## CoZnI₃Br (P1, no. 1)
HSE06+D3(BJ) results
remark: doubtful
harmonic mean of the directional hole effective masses: 0.691 mₑ

## Cs₂KYNb₂O₈ (P3m1, no. 156)
PBEsol results
remark: doubtful
harmonic mean of the directional hole effective masses: 3.328 mₑ

## CaAlGaSe4 (Ama2)
MS2 results
remark: doubtful
harmonic mean of the directional hole effective masses: 0.649 mₑ

## Ba₂Ag₂SeTeH₂ (P4mm, no. 99)
MN12-L results
harmonic mean of the directional hole effective masses: 0.708 mₑ

## Ba₂CaF₆ (Immm, no. 71)
r2SCAN results
remark: doubtful
harmonic mean of the directional hole effective masses: 4.540 mₑ

## Cu2O3 (Fdd2)
HSE06 results
remark: doubtful
harmonic mean of the directional hole effective masses: 6.945 mₑ

## Pb2Sn2TeS2Se (Cm)
r2SCAN results
remark: doubtful
harmonic mean of the directional hole effective masses: 0.114 mₑ

## Ti₂Sn₂PtS₁₀ (P-3m1, no. 164)
TM results
harmonic mean of the directional hole effective masses: 1.357 mₑ

## CaZnW₂O₈ (I-4, no. 82)
HSE06 results
remark: doubtful
harmonic mean of the directional hole effective masses: 1.966 mₑ

## Cd₂Zn₂S₃Se (Pm, no. 6)
r2SCAN results
harmonic mean of the directional hole effective masses: 0.409 mₑ

## Rb3ClBr2 (P-3m1)
LDA results
harmonic mean of the directional hole effective masses: 1.755 mₑ

## RbTaN₂ (R-3m, no. 166)
rSCAN results
harmonic mean of the directional hole effective masses: 0.358 mₑ

## CuAuS₄Cl₂ (C2, no. 5)
vdW-DF3-opt2 results
harmonic mean of the directional hole effective masses: 1.558 mₑ
max. Γ phonon freq. (computed cell): 621.2 1/cm
ΔH_mix relative to AuS₂Cl (C2221) and CuS₂Cl (C2221): 2.857 meV atom⁻¹

## LiTaOsPb (F-43m, no. 216)
MS2 results
harmonic mean of the directional hole effective masses: 0.480 mₑ

## Sc₂InAl₃N₆ (P-3m1, no. 164)
AM05 results
harmonic mean of the directional hole effective masses: 0.626 mₑ

## KAl₂NbO₆ (C2/m, no. 12)
r2SCAN results
remark: doubtful
harmonic mean of the directional hole effective masses: 1.634 mₑ

## BeCd₂STe₂ (I-4m2, no. 119)
LDA results
harmonic mean of the directional hole effective masses: 0.232 mₑ
polycrystalline shear modulus in the Voigt-Reuss-Hill approximation: 22.84 GPa
VRH-averaged elastic modulus E: 60.64 GPa
single-crystal elastic constant C11: 93.29 GPa
single-crystal elastic constant C12: 30.46 GPa

## Mg₄STeSe₂ (Amm2, no. 38)
PBEsol results
harmonic mean of the directional hole effective masses: 0.463 mₑ
polycrystalline shear modulus in the Voigt-Reuss-Hill approximation: 14.74 GPa
VRH-averaged elastic modulus E: 39.95 GPa
max. Γ phonon freq. (computed cell): 316.7 1/cm
ΔH_mix relative to Mg₄STe₃ (Amm2) and Mg₄SSe₃ (Amm2): 15.54 meV atom⁻¹
Hill-averaged Poisson ratio: 0.355

## LiSr₂AuO₄ (P4/mmm, no. 123)
mBJ results
harmonic mean of the directional hole effective masses: 1.579 mₑ

## Cs5RbCl2Br4 (C2/m)
r²SCAN+D3(BJ) results
remark: doubtful
harmonic mean of the directional hole effective masses: 1.799 mₑ

## Cu2SnSSe2 (Cmc21)
HSE06 results
harmonic mean of the directional hole effective masses: 0.344 mₑ

## KLaAg2I6 (R3)
PBEsol results
remark: doubtful
harmonic mean of the directional hole effective masses: 0.860 mₑ

## GaB₃PAs₃ (Cm, no. 8)
LAK results
harmonic mean of the directional hole effective masses: 0.245 mₑ

## ordered Mg₀.₂Cd₀.₈Se (I-4, no. 82)
HLE17 results
harmonic mean of the directional hole effective masses: 0.424 mₑ